{"formula": "V10Si6N", "sg": "P-31m", "xc": "r²SCAN", "net magnetization [T]": 0.091, "Fermi-level spin polarization [%]": 13}